Simulation summary

a 5-atom Mn cluster on TiN(111), with a full layer of F in the places of the next N (lowest flat-lying form) was studied in r2SCAN+rVV10 (remark: an idealized termination), where its minimum Mn-Mn interatomic distance in the cluster equals 2.64 Å, its shortest adsorbate–F(surface) distance equals 2.24 Å, its overall charge state of the cluster from Bader charge analysis equals 1.21 e, its total Hirshfeld spin moment of the cluster equals 4.0 μB and its binding energy of the cluster to the surface, relative to the free cluster in the same frozen geometry (positive if bound) equals 1.76 eV.

Within PBEsol on HSE06 geometries, the Fe-S pair (Fe_Ga–S_O) in beta-gallium oxide (space group C2/m, #12) (charge +2, spin 5/2, on the O site with 3 Ga at a mean 1.91 Å and the Ga site with 6 O at a mean 2.00 Å, about C1 symmetry, nucleus: Ga with 4 O at 1.84 to 1.86 Å, 3.37 Å from the atom with the most spin) (remark: the isotropic part lacks core polarization) is found to have a Fermi contact term for ⁶⁹Ga of 12.0 MHz and an anisotropic part (A∥ − a_iso)/2 of the ⁶⁹Ga hyperfine interaction of 1.00 MHz.

Within PBEsol on HSE06 geometries, the F-Y pair (F_O–Y_Zr) in zirconium silicate (space group I4₁/amd, #141) (charge +1, spin 1/2, about C1 symmetry, nucleus: Si with 4 O at 1.62 to 1.66 Å, 3.03 Å from the atom with the most spin) (remark: the isotropic part lacks core polarization) is found to have a ²⁹Si isotropic hyperfine coupling constant of 9.60 MHz and a ²⁹Si anisotropic hyperfine parameter b (with A∥ = a + 2b) of -0.37 MHz.

Within hybrid DFT (HSE06), the F-F pair (F_O–F_O) in ordered Hf₀.₅Zr₀.₅O₂ (space group Pc, #7) (polar orthorhombic phase, Hf and Zr in alternate (001) planes, charge +1, spin 1/2, on the O site with 1 Hf and 2 Zr at a mean 2.11 Å and the O site with 2 Hf and 1 Zr at a mean 2.11 Å, about C1 symmetry, nucleus: Zr with 7 O at 2.06 to 2.26 Å, 3.42 Å from the atom with the most spin) (remark: hardly checked against measurements for such a metal; this charge is never the stable one; much of the isotropic part may be the PAW potential's error; the isotropic part is numerically unsure by about 3 MHz; the orbital term is left out, and may be large; the isotropic part lacks core polarization) is found to have a smallest-magnitude principal value of the ⁹¹Zr hyperfine tensor of -13.9 MHz, a zirconium-91 principal hyperfine coupling (intermediate in magnitude) of -17.0 MHz and a largest-magnitude principal value of the ⁹¹Zr hyperfine tensor of -17.6 MHz.

Within hybrid DFT (HSE06), the Hf-Y pair (Hf_Al–Y_Al) in wurtzite aluminum nitride (charge -1, spin 1, about Cs symmetry, nucleus: Al with 4 N at 1.82 to 1.90 Å, 5.47 Å from the atom with the most spin, mean of 2 alike) (remark: the isotropic part lacks core polarization) is found to have a ²⁷Al isotropic hyperfine coupling constant of 14.1 MHz and a b(²⁷Al) = (A_∥ − A_iso)/2 of 0.69 MHz.

the gas-phase protolysis Ni(CH2CHCH2)Cp + PH3 → Ni(CH2CHCH2)(PH2) + CpH was studied in transition-state theory with Eckart tunneling on PW6B95-D3(BJ)//ωB97X-D3(BJ) (remark: the same calculation in ωB97M-V missed its lab check on rates), where its log₁₀[k_∞(100 °C)/(cm³ molec⁻¹ s⁻¹)] equals -27.8, its log₁₀[k_∞(200 °C)/(cm³ molec⁻¹ s⁻¹)] equals -24.8, its log₁₀[k_∞(300 °C)/(cm³ molec⁻¹ s⁻¹)] equals -22.8 and its log₁₀[k_∞(400 °C)/(cm³ molec⁻¹ s⁻¹)] equals -21.4.

the aqueous cleavage of the Si-C bond of SiF3-CH2CH2SiH3 (a cluster model of SiC or SiCO) by acid hydrolysis with H3O⁺ (3 further explicit waters, etchant at 1 mol/L, associative path) was studied in LC-ωPBE-D3(BJ)/SMD//B3LYP-D4 (remark: this method missed its lab check; probably too high, as the hydronium must stay beside the bond), where its Gibbs energy change ΔG for forming the prereaction complex from the separated reactants at 25 °C equals 40.8 kJ/mol, its relative Gibbs energy of the intermediate adduct (25 °C, separated reactants taken as zero) equals 67.3 kJ/mol, its Gibbs energy of the second transition state relative to the separated reactants (Si-O forms, Si-C breaks and 2 H transfers, 25 °C) equals 179.0 kJ/mol and its ΔG(separated reactants → product complex) at 25 °C equals -30.2 kJ/mol.

Within DFT (r2SCAN), Mn on the Mo site at the (103)[010] symmetric tilt grain boundary in C11b MoSi₂ (site of lowest segregation energy, one solute atom per 0.99 nm²) is found to have a nearest Si neighbor distance of the Mn solute of 2.50 Å, a nearest Mo neighbor distance of the Mn solute of 3.15 Å, a Bader charge of the Mn solute of 0.22 e, an on-site moment of the Mn solute by Hirshfeld population analysis of 1.39 μB and a Voronoi atomic volume of segregated Mn of 12.7 Å³.

an In dangling bond with two P and one O back bonds near the interface between Al₂O₃ and In-terminated InP(001) (0.4 Å into the InP from interface 2, the lower cation-terminated (001) face of InP against Al2O3, total charge 0, reaction: In• + NH3 → In-NH2 + H) was studied in LC-ωPBE (remark: one path at one site in one model; the released atom ends up bonded, not free; not checked against measurements), where its E_TS − E(DB⁰) − E(NH₃, gas) equals 1.45 eV and its final-state energy relative to the isolated neutral dangling bond and gas-phase NH₃ equals 0.49 eV.

Within harmonic transition-state theory on rev-vdW-DF2, the elementary step MoNBr* + H* → MoN* + HBr* on β-Mo₂N(001) with mixed Mo/N termination (remark: this method missed its lab check on barriers; the path's real top is probably higher; only an estimate, as no saddle converged) is found to have a log10 of the forward rate coefficient in s⁻¹ per surface site at 200 °C, for unit coverages of the reactants of -14.7, a log10 of the forward rate coefficient in s⁻¹ per surface site at 300 °C, for unit coverages of the reactants of -9.6 and a log10 of the forward rate coefficient in s⁻¹ per surface site at 400 °C, for unit coverages of the reactants of -6.0.

S on O's site in monoclinic ZrO2 (space group P21/c) (charge +1, spin 1/2, on the O site with 3 Zr at a mean 2.09 Å, about C1 symmetry, nucleus: O with 3 Zr at 2.07 to 2.25 Å and 1 S at 2.34 Å, 2.34 Å from the atom with the most spin) was studied in r2SCAN on HSE06 geometries (remark: this charge is never the stable one), where its ¹⁷O NQCC equals -3.20 MHz and its net unpaired spin inside the atomic Voronoi polyhedron equals 0.269 electrons.

perovskite BaZrO3 with 2 Hf for Zr in 8 formula units (one quasi-random cell, stress-free, space group Cmcm, pseudocubic axes a ≤ b ≤ c) was studied in DFT-PBEsol (remark: not checked against measurements; its symmetry isn't settled), where its a-axis length equals 4.168 Å, its unit cell parameter b equals 4.176 Å, its c equals 4.176 Å, its cell volume per formula unit equals 72.67 Å³, its average bond angle at the anions bridging octahedra equals 172.4 ° and its maximum lattice angle deviation from 90° equals 0.1 °.

The 36 In atoms in amorphous In-Ga-Zn-O (In:Ga:Zn = 3:2:1) (pristine structure from quench run 6) was studied in r2SCAN with semicore states (remark: such values missed their lab check, which had only other elements; a learned potential made the glass), where its ¹¹⁵In C_Q magnitude averaged over all sites equals 206 MHz, its mean absolute ¹¹⁵In C_Q of the 19 InO5 sites equals 200 MHz and its mean absolute ¹¹⁵In C_Q of the 16 InO6 sites equals 213 MHz.

Within r2SCAN+rVV10, the band of the Si-O stretch of O bonded to Hf and Si (mixed with the symmetric Hf-O stretch of O bonded to Hf and Si; the higher in wavenumber of 2 such; one mode per cell) at the reacting site after the step O-H* + O-HfCl3* → (O)2HfCl2* + HCl (earlier: HfCl4 binds at O-H and loses Cl as HCl) on (OH + H)/Si(100)-(2×1) with one pair on every dimer and all pairs oriented alike along the row (1.2 nm² surface cell) (remark: the product may have lower forms) is found to have a harmonic frequency ω of 943 cm⁻¹ and a harmonic wavenumber with deuterium substituted for hydrogen of 943 cm⁻¹.

the reaction SiBr3Cl* → SiBr2Cl* + Br* on Sc/Si-terminated ScSi(010) (axes c < a < b) was studied in RPBE//rev-vdW-DF2 (remark: it probably has a faster way to split; the saddle is mainly another motion than the bond's breaking; the top lies below the separated reactants or products), where its activation barrier relative to the adsorbed reactant equals -0.01 eV and its TS energy vs. gas-phase reactant equals -2.01 eV.

Within r2SCAN+rVV10, Zr(NEtMe)4 adsorbed on Si0.5Ge0.5(100), with OH on each dimer's Si and H on its Ge, on alternate sides of the row (adsorbed without dissociation, 0.41/nm²) (remark: one random arrangement of the alloy; at best metastable, as a reacted form is lower in r2SCAN+rVV10) is found to have a net QTAIM charge of the adsorbate of 0.13 e and a vacuum level shift ΔE_vac due to adsorption of -0.41 eV.

Within rev-vdW-DF2, the dissociation SiH₂I₂* → SiHI₂* + H* on the mixed Ru/Si-terminated RuSi(110) surface (CsCl structure) precovered with 3.1 PF₃ per nm² (supercell area of 0.97 nm²) (remark: this method missed its lab check on clean surfaces' barriers) is found to have an E_a,rev (from separately adsorbed products) of 0.95 eV and a TS energy vs. gas-phase reactant of -0.80 eV.

vacancy-compensated Y-doped Hf₀.₅Zr₀.₅O₂ in the antipolar Pbca structure, 12.5% Y on cation sites, 3.12% V_O on O sites (polar-phase (001) in-plane lattice, ε_∥ = 0%, this phase in its lowest-energy epitaxial orientation, single quasirandom Hf₁₄Zr₁₄Y₄O₆₂ supercell) was studied in r2SCAN+rVV10 (remark: not checked against measurements), where its smallest of the three pseudocubic lattice parameters equals 5.079 Å, its middle pseudocubic lattice parameter equals 5.120 Å and its max(a_pc, b_pc, c_pc) equals 5.255 Å.

Within DFT (r2SCAN), an In atom (bonded to 5 O; 2.94 Å from the defect) at interstitial H (charge -1; as a hydroxyl; nearest metals In at 2.6 Å, In at 2.7 Å, In at 2.9 Å, In at 3.2 Å and In at 3.2 Å) in In₂O₃ with an amorphous structure (remark: such values missed their lab check, which had only other elements; a learned potential made the glass; metals trap two of the electrons, and in HSE06 such forms are almost never as stable as charge +1; includes a lasting rearrangement of the glass) is found to have a ¹¹⁵In NMR quadrupolar coupling parameter C_Q of 172 MHz and a η (EFG) of 0.48.

Within RPBE//rev-vdW-DF2, SiH3CH3 adsorbed on Si-terminated NbSi2(10-12) precovered with 5.2 I per nm² (1.53 nm² cell) (remark: the same calculation in rev-vdW-DF2 missed its lab check on clean surfaces; the surface itself rearranges; an adsorbed state may be short-lived) is found to have a surface binding energy of the adsorbate, E_b (negative if bound) of 0.25 eV.

An O atom (bonded to 2 In and 1 Ga; 2.43 Å from the defect) at interstitial H (charge -1; as a hydroxyl; nearest metals Zn at 2.4 Å, In at 2.6 Å, Ga at 2.6 Å, In at 2.7 Å and In at 2.9 Å) in amorphous In-Ga-Zn-O (In:Ga:Zn = 3:1:1) was studied in DFT (r2SCAN) (remark: not checked against measurements; a learned potential made the glass; metals trap two of the electrons, and in HSE06 such forms are almost never as stable as charge +1; includes a lasting rearrangement of the glass; without the cell's charged background, about 0.2 eV higher per unit of positive charge; with the core hole its sign may differ), where its initial-state oxygen 1s core-electron binding energy minus its mean value in the film without defects equals 0.08 eV and its O 1s binding energy shift in the initial-state approximation, relative to the same atom without the defect equals 0.11 eV.

Ba₄Ti₃O₁₀ in the Ruddlesden-Popper structure ((001) film, -2% biaxial strain, Fmm2, axes of the ideal Ruddlesden-Popper cell with a ≤ b) was studied in r2SCAN+rVV10 (remark: not checked against measurements; functionals disagree on whether it's polar; the soft mode is very sensitive to the pseudopotentials; the cell is polar, so this may be a frozen ferroelectric's response), where its ionic polarization P_ion (nominal charges) equals 3.7 μC/cm2.

Within DFT (r2SCAN), Cl at an interstitial site (Clᵢ) in trimolybdenum silicide (space group Pm3̄n, #223) (energetically preferred site, Cl with 1 Si and 3 Mo neighbors) (remark: rough, from a coarse k-mesh) is found to have a defect relaxation volume of 20.6 Å³.

Within r2SCAN ΔSCF on r2SCAN+rVV10 geometries, a surface Ni atom (bonded to 4 Si, and to 2 C of the adsorbate; 0.1 Å above the adsorbate-free surface's top heavy atom) beside intact adsorbed RuCp2 on bare NiSi(010), in the setting Pnma, whose b is the shortest axis (coverage 0.89 per nm²) (remark: its lab check passed, but had no case like this; the thin slab distorts; the surface is metastable, as it has a lower form; partly dissociated, with a bond stretched by over 18%) is found to have an E_B(Ni 2p3/2) − E_B(substrate Ni 2p3/2) of -0.74 eV, an initial-state part of BE(Ni 2p3/2) − BE(substrate Ni 2p3/2) of -0.73 eV and a final-state contribution to the Ni 2p3/2 core-level shift relative to the substrate peak of -0.01 eV.

The band of the Hf-O stretch of O bonded to Al and Hf (mixed with the Al-O stretch of O bonded to Al and Hf; one mode per cell) at the reacting site after the step Al-O-H* + HfCl4 → Al-O-HfCl3* + HCl (earlier: AlMe3 monomer binds at O-H and loses Me as CH4, then H2O replaces the grafted group's Me with OH, releasing CH4 (twice)) on α-cristobalite SiO2(101) with 4.9 single silanols per nm² (1.6 nm² cell) was studied in DFT-PBEsol (remark: the product may have lower forms), where its mean bond distance of the stretching bonds equals 1.874 Å.

Within hybrid DFT (HSE06), O vacancy with added H near the amorphous HfO₂/amorphous Al₂O₃ interface (0.9 Å deep in a-Al₂O₃, measured from interface 1) (remark: one site in one model; a lower structure may be missing; not checked against measurements) is found to have a H binding energy with E_F at midgap of a-HfO₂ (free-atom reference, positive = bound) of 2.70 eV.

a Ga dangling bond (back-bonds to two As and one O) near Al₂O₃ on In₀.₅Ga₀.₅As(001) with a cation-terminated surface (0.5 Å into the In0.5Ga0.5As from interface 1, the upper cation-terminated (001) face of In0.5Ga0.5As against Al2O3, total charge 0, reaction: among the atoms of Ga-H + HCl, a step that breaks Cl-H and forms In-Cl, Al-O and H-H) was studied in DFT (r2SCAN) (remark: one path at one site in one model; a more direct path may be much lower; the H2 is bound to the site; the start is hardly a minimum; not checked against measurements), where its forward activation energy equals 0.02 eV.

Within harmonic transition-state theory on r2SCAN+rVV10//rev-vdW-DF2, the reaction Hf(MeCp)(NH)* → Hf(NH)* + (MeCp)* on Hf/N-terminated HfN(100) (remark: the same calculation in rev-vdW-DF2 missed its lab check on barriers; close to its periodic image, so may depend on the cell's size) is found to have a log10 of the forward rate constant in s⁻¹ at 200 °C of -7.4, a log10 of the forward rate constant in s⁻¹ at 300 °C of -4.0, a log10 of the forward rate constant in s⁻¹ at 400 °C of -1.7 and a base-10 logarithm of the per-site reverse rate constant in s⁻¹ at 300 °C and unit coverages of 4.9.

a Ge dangling bond (backed by two Si and one Ge) near the interface of SiO2 on relaxed Si0.5Ge0.5(001) (1.4 Å into the Si0.5Ge0.5 from interface 1, total charge +1, reaction: Ge-H + H in a bond of the channel → bare Ge + H2) was studied in HSE06 + transition-state theory with a kT/h prefactor (remark: one path at one site in one model; this method missed its lab check), where its log10(k_f/s⁻¹) with zero-point energy correction at 125 °C equals 4.3, its log10(k_f/s⁻¹) with zero-point energy correction at 400 °C equals 8.0, its decadic logarithm of the ZPVE-corrected rate constant of the reverse reaction in s⁻¹ at 125 °C equals 2.8 and its decadic logarithm of the ZPVE-corrected rate constant of the reverse reaction in s⁻¹ at 400 °C equals 7.1.

a complex of hydrogen with silicon-site carbon close to where Si₃N₄ meets (001)-oriented Si (distance from interface 1 into the Si: 3.8 Å) was studied in DFT (r2SCAN) (remark: one site in one model; shallow levels aren't counted), where its charge state of lowest formation energy over the whole Si band gap equals 1 e.

Within ωB97M-V/C-PCM//B3LYP-D4, the wet-etch step in which aqueous HF₂⁻ and NH₄⁺ together break the Si-Ge bond of the SiGe model Si(GeH₃)₃-GeH₃ (with 3 extra waters treated explicitly, 1 mol L⁻¹ preassembled etchant, direct pathway involving no adduct) (remark: this method missed its lab check; ωB97M-V's barriers for Ge and SiGe are far above those from measured etch rates) is found to have an activation free energy at 25 °C (largest rise from the reactants or any earlier minimum) of 122.5 kJ/mol and a log10 of the Eyring rate constant per bond (s⁻¹) at 25 °C and 1 M preassociated etchant of -8.7.

An ordered monolayer of the thiol C11H25NS (R-SH → RS* + ½ H2, R = 11-aminoundecyl) on (111) face of bare nickel (surface density 4.81 molecules per nm², 1 in each cell) was studied in optB88-vdW on rev-vdW-DF2 geometries (remark: not checked against measurements; uncertain by about 0.2 μB), where its spin moment of the ferromagnetic slab after coating minus that before equals -0.4 μB per molecule.